Computed values

formula	symmetry	case	functional	remark	result
Ta2AlC	P63/mmc	La migration by the vacancy mechanism, on Al's site, paired with a vacancy of Al	PBEsol on r²SCAN geometries	the same calculation in r2SCAN missed its lab check; an upper bound; diffusion in real samples may be far faster	activation energy of diffusion with equilibrium vacancies, referenced to bulk Al 3.17 eV
TaN	P-62m	Ga migration by the vacancy mechanism, on Ta's site, paired with a vacancy of Ta, rich limits set by the pure elements or spontaneous vacancies, ignoring other compounds	RPBE on r²SCAN geometries	the same calculation in r2SCAN missed its lab check; may not be converged with the cell's size; diffusion in real samples may be far faster	activation energy of diffusion with equilibrium vacancies, Ta-rich 6.47 eV; activation energy of diffusion with equilibrium vacancies, N-rich 4.50 eV
Au	Fm-3m	Be diffusing by the vacancy mechanism, Au-site substitutional–vacancy pair, vacancy also on the Au site	PBEsol on r²SCAN geometries	the same calculation in r2SCAN missed its lab check on differences between solutes	diffusion activation energy at the equilibrium vacancy concentration 0.76 eV; activation energy of diffusion at a fixed vacancy concentration 0.10 eV
Ir	Fm-3m	Sb diffusing by the vacancy mechanism, Ir-site substitutional–vacancy pair, vacancy also on the Ir site	optB86b-vdW on r²SCAN geometries	the same calculation in r2SCAN missed its lab check on differences between solutes	diffusion activation energy at the equilibrium vacancy concentration 3.77 eV; activation energy of diffusion at a fixed vacancy concentration 2.01 eV
HfN	Fm-3m	Sc migration by the vacancy mechanism, on Hf's site, paired with a vacancy of Hf, rich limits set by the pure elements or spontaneous vacancies, ignoring other compounds	RPBE on r²SCAN geometries	the same calculation in r2SCAN missed its lab check; diffusion in real samples may be far faster	activation energy of diffusion with equilibrium vacancies, Hf-rich 5.13 eV; activation energy of diffusion with equilibrium vacancies, N-rich 4.36 eV
NiSi2	Fm-3m	Cr diffusing by the vacancy mechanism, substitutional on the Ni site, paired with a Ni vacancy, chemical potentials limited by the elemental phases or spontaneous vacancy formation, competing compounds neglected	PBEsol on r²SCAN geometries	the same calculation in r2SCAN missed its lab check; diffusion in real samples may be far faster	activation energy of diffusion with equilibrium vacancies, Ni-rich 6.14 eV; activation energy of diffusion with equilibrium vacancies, Si-rich 4.78 eV
ZrN	Fm-3m	Os diffusing by the vacancy mechanism, substitutional on the Zr site, paired with a Zr vacancy, chemical potentials limited by the elemental phases or spontaneous vacancy formation, competing compounds neglected	PBEsol on r²SCAN geometries	the same calculation in r2SCAN missed its lab check; a structure wasn't relaxed in its final electronic state; diffusion in real samples may be far faster	activation energy of diffusion with equilibrium vacancies, Zr-rich 5.84 eV; activation energy of diffusion with equilibrium vacancies, N-rich 2.86 eV
V2N	P-31m	Hf diffusing by the vacancy mechanism, substitutional on the V site, paired with a V vacancy, chemical potentials limited by the elemental phases or spontaneous vacancy formation, competing compounds neglected	r2SCAN	this method missed its lab check; diffusion in real samples may be far faster	activation energy of diffusion with equilibrium vacancies, V-rich 5.14 eV; activation energy of diffusion with equilibrium vacancies, N-rich 3.50 eV